First-principles data

* petedunnite (CaZnSi<sub>2</sub>O<sub>6</sub>) (C2/c, no. 15): HSE06 calculated E<sub>g</sub> 6.18 eV
* barium cobalt oxide Ba<sub>3</sub>CoO<sub>5</sub> (P4/ncc, no. 130): HSE06 calculated E<sub>g</sub> 2.17 eV
* sodium lutetium telluride NaLuTe<sub>2</sub> (R-3m, no. 166): HSE06 calculated E<sub>g</sub> 1.88 eV
* Ti<sub>3</sub>CBi (Pm-3m, no. 221): OFR2 mass per unit volume 7.43 g/cm3, DOS(E<sub>F</sub>) 1.07 per eV per atom
* CsTlSiS<sub>3</sub> (C2/m, no. 12): r2SCAN+rVV10 electron DOS mass 1.78 m₀, hole density-of-states effective mass 3.06 m₀, minimum CB to CB+1 separation ΔE<sub>min</sub> around the CBM 0.81 eV, lightest principal electron mass 0.71 m₀, m*<sub>e</sub> along the heaviest axis 2.08 m₀, absolute CBM offset between spin channels 0.00 eV
* VS<sub>2</sub>I<sub>2</sub> (P-1, no. 2): HSE06 calculated minimum direct band gap 2.16 eV
* thorium niobium silicide ThNbSi<sub>3</sub> (P6<sub>3</sub>/mmc, no. 194): phonons alone in r2SCAN, at 300 K electron MFP at room temperature 9.9 nm
* Y4BiS2 (Cmcm): r2SCAN calculated E<sub>g</sub> 0.00 eV
* hafnium silicide Hf<sub>3</sub>Si<sub>2</sub> (P4/mbm, no. 127): phonons alone in PBEsol, at 300 K electron MFP at room temperature 4.7 nm
* Cu<sub>2</sub>HgSnSe<sub>3</sub>S (Cm, no. 8): r2SCAN+rVV10 magnetic moment 0.00 μ_B/atom
* luzonite (Cu<sub>3</sub>AsS<sub>4</sub>): r2SCAN magnetic moment 0.00 μ_B/atom
* hafnium tantalum selenide HfTaSe<sub>4</sub> (C2/m, no. 12): r2SCAN+rVV10 mean atomic volume 23.5 A^3/atom